Calculated properties

the reaction Ru(tmm)(CO)3* → Ru(tmm)(CO)2* + CO* on Ru(10-15) precovered with 8.9 CO per nm², 1.69 nm² cell, tmm: trimethylenemethane / optB88-vdW//rev-vdW-DF2 (remark: the same calculation in rev-vdW-DF2 missed its lab check on clean surfaces' barriers; the clean surface's value is doubtful) / coverage-induced shift of the transition-state energy from its clean-surface value, both relative to the gas phase 2.04 eV
dissociation of adsorbed HI into adsorbed H and I on Mo(110) with 6.2 preadsorbed Br atoms per nm², periodic surface cell of 1.12 square nanometres / RPBE//rev-vdW-DF2 (remark: the saddle is mainly another motion than the bond's breaking; the clean surface's value is doubtful) / coverage-induced shift of the transition-state energy from its clean-surface value, both relative to the gas phase 0.55 eV
RhCl(PF3)2* → Rh(PF3)2* + Cl* on Rh(211) already carrying 7.9 × 10¹⁴ O adatoms/cm², periodic surface cell of 1.78 square nanometres / RPBE//rev-vdW-DF2 (remark: the barrier may be far too high, as the path may not begin at the reactant's lowest pose; the saddle has no imaginary mode on a rigid slab; the layer rearranges into a higher form than its reference, and a lower one may exist; the clean surface's value is doubtful) / coverage-induced shift of the transition-state energy from its clean-surface value, both relative to the gas phase 2.36 eV
SiH2Cl2* → SiH2Cl* + Cl* step on a NiSi(111) slab with Ni/Si termination and 1.9 Me-amd per nm² already adsorbed, 1.54 nm² cell, Me-amd: N,N'-dimethylacetamidinate / optB88-vdW//rev-vdW-DF2 (remark: the same calculation in rev-vdW-DF2 missed its lab check on clean surfaces' barriers; the search may have missed a lower arrangement of the layer; getting through the layer probably has a higher barrier; an earlier saddle may be higher; the clean surface's cell may differ in width; the clean surface's value is doubtful; it binds differently on the clean surface; the top lies below the separated reactants or products) / coverage-induced shift of the transition-state energy from its clean-surface value, both relative to the gas phase -0.66 eV
elementary step SiHCl3* → SiCl3* + H* on the Co/Si-terminated CoSi(100) surface precovered by 1.3 iPr-amd nm⁻², 1.56 nm² cell, iPr-amd: N,N'-diisopropylacetamidinate / RPBE//rev-vdW-DF2 (remark: it binds differently on the clean surface; the clean surface's cell may differ in width; the clean surface's value is doubtful) / coverage-induced shift of the transition-state energy from its clean-surface value, both relative to the gas phase 1.55 eV
reaction Ir(EtCp)(cod)* → Ir(EtCp)* + cod* on Ir(111) precovered with 3.7 CO per nm², 1.61 nm² cell, cod: 1,5-cyclooctadiene / r2SCAN+rVV10//rev-vdW-DF2 (remark: the same calculation in rev-vdW-DF2 missed its lab check on clean surfaces' barriers; the barrier may be too high, as the path starts above the reactants' lowest state; a lower path, on which other bonds change too, may exist; DFT didn't follow the whole path; it binds differently on the clean surface; the clean surface's value is doubtful) / coverage-induced shift of the transition-state energy from its clean-surface value, both relative to the gas phase 0.05 eV
reaction Ti(CH3CH(CH3)O)4* + H* → Ti(CH3CH(CH3)O)3* + CH3CH(CH3)OH* on Si-terminated C54-TiSi2(111) precovered with 13.2 H per nm², periodic surface cell of 1.82 square nanometres / optB88-vdW//rev-vdW-DF2 (remark: the same calculation in rev-vdW-DF2 missed its lab check on clean surfaces' barriers; the layer has a lower arrangement that the search missed; the surface itself rearranges; the layer rearranges into a higher form than its reference, and a lower one may exist; the search may have missed a lower arrangement of the layer; may include a further rebuilding of the surface; the clean surface's value is doubtful; the barrier may be too low, as DFT didn't follow the whole path; the clean surface's cell may differ in width; it binds differently on the clean surface) / coverage-induced shift of the transition-state energy from its clean-surface value, both relative to the gas phase -0.15 eV
reaction Ru(acac)2(CO)2* → Ru(acac)2(CO)* + CO* on Al-terminated RuAl(100) precovered with 14.9 Al per nm², 1.61 nm² cell, acac: acetylacetonate / rev-vdW-DF2 (remark: this method missed its lab check on clean surfaces' barriers; the layer is metastable; the clean surface was searched harder than the layer; it binds differently on the clean surface) / coverage-induced shift of the transition-state energy from its clean-surface value, both relative to the gas phase 1.64 eV